{"formula": "Na4MgF6", "sg": "R-3c", "xc": "r2SCAN", "energy offset between the first and second valence bands [eV]": 0.00}
{"formula": "Cs4AuI3", "sg": "Cmmm", "xc": "r2SCAN+rVV10", "energy offset between the first and second valence bands [eV]": 0.43}
{"formula": "CsInP2O7", "sg": "P21/c", "xc": "r2SCAN", "energy offset between the first and second valence bands [eV]": 0.00}
{"formula": "BaTa2O6", "sg": "Pmma", "xc": "r2SCAN", "energy offset between the first and second valence bands [eV]": 0.00}
{"formula": "PbInBr2Cl", "sg": "Cmcm", "xc": "r2SCAN+rVV10", "energy offset between the first and second valence bands [eV]": 0.39}
{"formula": "K2AlP2S7", "sg": "C2/m", "xc": "r2SCAN+rVV10", "energy offset between the first and second valence bands [eV]": 0.04}
{"formula": "(NH4)2HAsO4", "sg": "P2_1/c", "xc": "r2SCAN+rVV10", "energy offset between the first and second valence bands [eV]": 0.00}
{"formula": "C8H10O4", "sg": "P-1", "xc": "r2SCAN+rVV10", "energy offset between the first and second valence bands [eV]": 0.06}
{"formula": "Cs2LiGaCl6", "sg": "P-3m1", "xc": "r2SCAN+rVV10", "energy offset between the first and second valence bands [eV]": 0.06}
{"formula": "K2Ag2TiS4", "sg": "P4_2/mcm", "xc": "r2SCAN+rVV10", "energy offset between the first and second valence bands [eV]": 0.04}
{"formula": "C12H14O2S", "sg": "P2_1", "xc": "r2SCAN+rVV10", "energy offset between the first and second valence bands [eV]": 0.04}
{"formula": "LaAu3Sc4O12", "sg": "Im-3", "xc": "r2SCAN", "energy offset between the first and second valence bands [eV]": 0.06}
{"formula": "Na2PbF6", "sg": "P42/mnm", "xc": "r2SCAN", "energy offset between the first and second valence bands [eV]": 0.00}
{"formula": "Dy2OS2", "sg": "P2_1/c", "xc": "r2SCAN", "energy offset between the first and second valence bands [eV]": 0.11}
{"formula": "MgNb2Ir3Sb3", "sg": "Cc", "xc": "r2SCAN", "energy offset between the first and second valence bands [eV]": 0.09}
{"formula": "Li8PtO6", "sg": "R-3", "xc": "r2SCAN", "energy offset between the first and second valence bands [eV]": 0.16}
{"formula": "Ta4Co5As5", "sg": "I-4", "xc": "r2SCAN", "energy offset between the first and second valence bands [eV]": 0.00}
{"formula": "Li3RaAs2", "sg": "C2/m", "xc": "r2SCAN", "energy offset between the first and second valence bands [eV]": 0.19}
{"formula": "Al2O3", "sg": "P2_1/m", "xc": "r2SCAN", "energy offset between the first and second valence bands [eV]": 0.19}
{"formula": "P3BrCl14", "sg": "I4/m", "xc": "r2SCAN+rVV10", "energy offset between the first and second valence bands [eV]": 0.00}
{"formula": "AcPdI", "sg": "R-3m", "xc": "r2SCAN+rVV10", "energy offset between the first and second valence bands [eV]": 1.39}
{"formula": "NaSnP", "sg": "P3m1", "xc": "r2SCAN+rVV10", "energy offset between the first and second valence bands [eV]": 0.44}
{"formula": "C11H18F3NO3", "sg": "P2_1/m", "xc": "r2SCAN+rVV10", "energy offset between the first and second valence bands [eV]": 0.02}
{"formula": "K3NdHo2S6", "sg": "C2/m", "xc": "r2SCAN+rVV10", "energy offset between the first and second valence bands [eV]": 0.00}
{"formula": "ScRhO3", "sg": "Pnma", "xc": "r2SCAN", "energy offset between the first and second valence bands [eV]": 0.00}
{"formula": "SbO(SO4)", "sg": "P-1", "xc": "r2SCAN", "energy offset between the first and second valence bands [eV]": 1.15}
{"formula": "CaCuSbSe3", "sg": "P21/m", "xc": "r2SCAN", "energy offset between the first and second valence bands [eV]": 0.24}
{"formula": "C16H16BeN2O3", "sg": "P-1", "xc": "r2SCAN+rVV10", "energy offset between the first and second valence bands [eV]": 0.01}
{"formula": "PbAlO(BO3)", "sg": "Pnma", "xc": "r2SCAN", "energy offset between the first and second valence bands [eV]": 0.43}
{"formula": "C12H10Na2O6P2", "sg": "C2/c", "xc": "r2SCAN+rVV10", "energy offset between the first and second valence bands [eV]": 0.00}
{"formula": "C6H7NS", "sg": "P-1", "xc": "r2SCAN+rVV10", "energy offset between the first and second valence bands [eV]": 0.00}
{"formula": "CaLaCoO4", "sg": "I4mm", "xc": "r2SCAN+U", "energy offset between the first and second valence bands [eV]": 0.00}